DFT results

Q: What does WC give for VPd3 [Pm-3m]?
A: The average DOS within approximately ±0.2 eV of the Fermi level is 1.211 states/eV per atom, the spin polarization near EF is 87.95 % and the maximum local spin moment is 1.313 μB.